First-principles data

Compound, Space group, System, Method, Remark, Result
Nd3S4, I-42d, -, r2SCAN+rVV10, 4f moments left out, net magnetization 0.00 μB per atom
Hg8Mo3O13, P2/c, -, r2SCAN+rVV10, -, cell volume per atom 16.6 Å3/atom
Ba2CuTe4, P-4m2, -, DFT (r2SCAN), -, shear modulus 21 GPa; elastic modulus (E) 53 GPa
MgAl3SiN5, P21, -, DFT (r2SCAN), -, optical dielectric constant calculated with r2SCAN 4.15
Mg2PtHg, Fm-3m, -, DFT (r2SCAN), -, E_f -0.55 eV atom⁻¹
BiScS3, R3m, -, DFT (r2SCAN), -, theoretical density 4.75 g/cm³; cohesive energy 4.26 eV atom⁻¹
ZnAl3GeN5, P2221, -, DFT (r2SCAN), -, incompressibility 202 GPa
MgAl2SiN4, P21, -, DFT (r2SCAN), -, E_f -1.46 eV atom⁻¹
PtVO4, C2/m, -, r2SCAN+U, -, four-phonon scattering fraction for heat-carrying modes at 300 K from the Boltzmann transport equation with r2SCAN+U 7.9 %
trigonal LN, -, (02-21) slab, DFT (r2SCAN), -, surface formation energy 1.17 J m⁻²
ordered Ta1.5Nb0.5O3F3, Pm, -, DFT (r2SCAN), -, theoretical density 5.62 g/cm³; cohesive energy 6.50 eV atom⁻¹; density of states at the Fermi energy 0.288 per eV per atom
Na4CrSbO6, C2, -, derived from displacements and Berry phases for the dielectric response (r2SCAN+U), -, average polar-mode frequency ⟨ω⟩ 236 cm-1
Sr7Pb2Be6Ti8O31, C2, -, hybrid DFT (HSE06), -, calculated direct gap Eg^dir 3.44 eV; bandgap calculated with spin–orbit coupling (SOC) 3.25 eV
chalcopyrite MgSiAs2, I-42d, -, "r2SCAN, Reuss's bound at 300 K", -, Reuss bulk modulus KR at 300 K (r2SCAN) 63.4 GPa
HgTaHS2, P-6m2, -, hybrid DFT (HSE06), -, calculated direct gap Eg^dir 0.73 eV
Zn5Be4Fe3Si6O24, P1, -, r2SCAN+U, the magnetic order is undecided, maximum on-site magnetic moment 3.33 Bohr magnetons; saturation magnetic polarisation Js 0.11 T; energy by which FM order is favored over the best competing order -1 meV per magnetic atom